Simulation summary

When Ca₁₀(AsO₄)₆Se [P3̄, No. 147] (for T = 300 K) is calculated with DFT-r2SCAN, the phonon thermal conductivity in the a direction inside one 100 nm grain is 1.2 W/(m·K), the lattice thermal conductivity κL of an individual 100 nm crystallite along the b axis is 1.2 W/(m·K) and the grain-interior phonon thermal conductivity parallel to c at 100 nm grain size is 1.4 W/(m·K).
We ran DFT-r2SCAN on K2ReH9 [P-62m] (at 300 K) and found that its phonon thermal conductivity in the a direction inside one 100 nm grain is 0.98 W/(m·K), its lattice thermal conductivity κL of an individual 100 nm crystallite along the b axis is 0.98 W/(m·K) and its grain-interior phonon thermal conductivity parallel to c at 100 nm grain size is 0.94 W/(m·K).
We ran r2SCAN+U on Cr₂ReO₆ [P4₂/mnm, No. 136] (for T = 600 K) and found that its phonon thermal conductivity in the a direction inside one 100 nm grain is 8.8 W/(m·K), its lattice thermal conductivity κL of an individual 100 nm crystallite along the b axis is 8.8 W/(m·K) and its grain-interior phonon thermal conductivity parallel to c at 100 nm grain size is 9.8 W/(m·K).
We ran DFT-r2SCAN on Ba₃HfZr₂O₉ [P3̄m1, No. 164] (for T = 300 K) and found that its phonon thermal conductivity in the a direction inside one 100 nm grain is 4.0 W/(m·K), its lattice thermal conductivity κL of an individual 100 nm crystallite along the b axis is 4.0 W/(m·K) and its grain-interior phonon thermal conductivity parallel to c at 100 nm grain size is 3.8 W/(m·K).